Computed values

At the PBEsol ΔSCF on r2SCAN+rVV10 geometries level, an N atom (bonded to 2 C and Zr, and to Hf of the surface; one of 2 alike) of intact adsorbed Zr(NMe2)4 on fluorinated (-111) facet of m-HfO2 (θ_F = 18.3 nm⁻²) (θ = 0.76 nm⁻²) (remark: its lab check passed, but had no case like this; the surface is metastable, as it has a lower form; a bond of the surface opens) shows a N 1s core-level binding energy (CLBE, from the surface's pre-adsorption vacuum level, aligned to one measured peak) of 404.96 eV. According to PBEsol ΔSCF on r2SCAN+rVV10 geometries, an N atom (in C4H13N2Si; bonded to 2 C and Si) of the adsorbed product of the step N-SiH2(NEt2)* + NH2 → N-SiH(NH2)(NEt2)* + H (earlier: SiH2(NEt2)2 binds at N-H and loses NEt2 as HNEt2) on β-Si3N4(0001) termination carrying 6.0 NH2 + 6.0 NH per nm² (θ = 0.67 nm⁻²) (remark: its lab check passed, but had no case like this; the product may have lower forms) has a N 1s core-level binding energy (CLBE, from the surface's pre-adsorption vacuum level, aligned to one measured peak) of 402.63 eV and a N 1s chemical shift referenced to the substrate's own N 1s line of 2.07 eV.